DFT results

A random mixed crystal of CuAl0.625Ga0.375Se2 in I-42d, #122 was studied in r2SCAN meta-GGA, where its mean first-shell distance R for Al–Se pairs equals 2.41 Å and its mean first-shell distance R for Ga–Se pairs equals 2.43 Å.